According to r2SCAN+D4, a neutral sulfur-site vacancy ($\mathrm{V_{S}}$) in Bi$_3$SbS$_6$ in P2$_1$/m, No. 11 (sulfur chemical potential at its upper limit) has a formation energy of 1.46 eV. At the DFT-r2SCAN level, a neutral tellurium-site vacancy ($\mathrm{V_{Te}}$) in Al$_2$SiTe in I-42d, No. 122 (tellurium chemical potential at its upper limit) shows a formation energy of 3.96 eV. According to r2SCAN+rVV10, a neutral Te vacancy in defect chalcopyrite CdGa2Te4 in I-4 (Te-rich) has a formation energy of 2.41 eV. At the r2SCAN+rVV10 level, a neutral selenium-site vacancy ($\mathrm{V_{Se}}$) in Nb$_3$WSe$_8$ in Cm, No. 8 (selenium chemical potential at its upper limit) shows a formation energy of 2.52 eV. According to DFT-r2SCAN, a neutral sulfur-site vacancy ($\mathrm{V_{S}}$) in NaLiAs$_2$S$_4$ in P1, No. 1 (sulfur chemical potential at its upper limit) has a formation energy of 1.06 eV. At the r2SCAN+U level, a neutral Mn vacancy in Mn3(BO3)2 in Pnnm (Mn-rich) shows a formation energy of 3.49 eV. At the DFT-r2SCAN level, a neutral silver-site vacancy ($\mathrm{V_{Ag}}$) in AgHgGaS$_3$ in Cm, No. 8 (silver chemical potential at its upper limit) shows a formation energy of 0.69 eV. At the DFT-r2SCAN level, a neutral copper-site vacancy ($\mathrm{V_{Cu}}$) in Cu$_2$GaGePS$_3$ in Cm, No. 8 (copper chemical potential at its upper limit) shows a formation energy of 0.36 eV. According to DFT-r2SCAN, a neutral O vacancy in MgCdO2 in R-3m (O-rich) has a formation energy of 4.32 eV. At the DFT-r2SCAN level, a neutral gallium-site vacancy ($\mathrm{V_{Ga}}$) in MgPd$_3$Ga$_2$ in P-3m1, No. 164 (gallium chemical potential at its upper limit) shows a formation energy of 0.70 eV. According to r2SCAN+rVV10, a neutral tellurium-site vacancy ($\mathrm{V_{Te}}$) in Li$_2$SrSnTe$_4$ in I-42m, No. 121 (tellurium chemical potential at its upper limit) has a formation energy of 1.34 eV. According to r2SCAN+rVV10, a neutral gallium-site vacancy ($\mathrm{V_{Ga}}$) in Ga$_4$AlSb$_5$ in R3m, No. 160 (gallium chemical potential at its upper limit) has a formation energy of 2.23 eV. According to DFT-r2SCAN, a neutral indium-site vacancy ($\mathrm{V_{In}}$) in ScRh$_4$In$_3$ in I4/mmm, No. 139 (indium chemical potential at its upper limit) has a formation energy of 1.94 eV. At the r2SCAN+rVV10 level, a neutral selenium-site vacancy ($\mathrm{V_{Se}}$) in NaCuSe in P4/nmm, No. 129 (selenium chemical potential at its upper limit) shows a formation energy of 3.10 eV. At the DFT-r2SCAN level, a neutral nitrogen-site vacancy ($\mathrm{V_{N}}$) in wurtzite-derived BeSiN$_2$ (nitrogen chemical potential at its upper limit) shows a formation energy of 6.34 eV. At the DFT-r2SCAN level, a neutral zinc-site vacancy ($\mathrm{V_{Zn}}$) in Mo$_3$Zn$_2$N in P4$_1$32, No. 213 (zinc chemical potential at its upper limit) shows a formation energy of 1.46 eV. At the r2SCAN+rVV10 level, a neutral selenium-site vacancy ($\mathrm{V_{Se}}$) in CdIn$_4$As$_4$Se in R3m, No. 160 (selenium chemical potential at its upper limit) shows a formation energy of 2.85 eV. According to DFT-r2SCAN, a neutral nitrogen-site vacancy ($\mathrm{V_{N}}$) in SrCaInN in Cmcm, No. 63 (nitrogen chemical potential at its upper limit) has a formation energy of 1.42 eV. At the r2SCAN+rVV10 level, a neutral Se vacancy in BaZnGeSe4 in Ama2 (Se-rich) shows a formation energy of 1.79 eV. According to DFT-r2SCAN, a neutral lithium-site vacancy ($\mathrm{V_{Li}}$) in rock-salt LiCl in Fm-3m, No. 225 (lithium chemical potential at its upper limit) has a formation energy of 5.30 eV. According to DFT-r2SCAN, a neutral Hf vacancy in rutile HfO2 in P42/mnm (Hf-rich) has a formation energy of 17.31 eV. At the DFT-r2SCAN level, a neutral oxygen-site vacancy ($\mathrm{V_{O}}$) in SrLaZnRuO$_6$ in P2$_1$, No. 4 (oxygen chemical potential at its upper limit) shows a formation energy of 3.90 eV. At the DFT-r2SCAN level, a neutral oxygen-site vacancy ($\mathrm{V_{O}}$) in Dy$_2$MgZrO$_6$ in P2$_1$/c, No. 14 (oxygen chemical potential at its upper limit) shows a formation energy of 7.05 eV. According to r2SCAN+rVV10, a neutral Ga vacancy in La3Ga4Ge4 in Immm (Ga-rich) has a formation energy of -0.52 eV. At the DFT-r2SCAN level, a neutral tungsten-site vacancy ($\mathrm{V_{W}}$) in Ru$_2$WSi in P4/mmm, No. 123 (tungsten chemical potential at its upper limit) shows a formation energy of 2.22 eV. According to r2SCAN+rVV10, a neutral silver-site vacancy ($\mathrm{V_{Ag}}$) in Ag$_2$ZrTe$_3$ in C2/m, No. 12 (silver chemical potential at its upper limit) has a formation energy of 0.32 eV. At the DFT-r2SCAN level, a neutral zinc-site vacancy ($\mathrm{V_{Zn}}$) in AgZnGaSe$_3$ in I-42d, No. 122 (zinc chemical potential at its upper limit) shows a formation energy of 2.84 eV. According to DFT-r2SCAN, a neutral platinum-site vacancy ($\mathrm{V_{Pt}}$) in Ni$_7$Pt$_5$ in P2, No. 3 (platinum chemical potential at its upper limit) has a formation energy of 1.57 eV. According to r2SCAN+U, a neutral vanadium-site vacancy ($\mathrm{v_{V}}$) in BaV$_4$O$_{10}$ in P-1, No. 2 (vanadium chemical potential at its upper limit) has a formation energy of 6.51 eV. According to DFT-r2SCAN, a neutral oxygen-site vacancy ($\mathrm{V_{O}}$) in Ba$_3$ThRu$_2$O$_9$ in C2/c, No. 15 (oxygen chemical potential at its upper limit) has a formation energy of 3.75 eV. At the DFT-r2SCAN level, a neutral oxygen-site vacancy ($\mathrm{V_{O}}$) in brownmillerite-type Sr$_2$MnGaO$_5$ (oxygen chemical potential at its upper limit) shows a formation energy of 4.04 eV. At the DFT-r2SCAN level, a neutral Zn vacancy in Ti2ZnN in Cmcm (Zn-rich) shows a formation energy of 2.22 eV.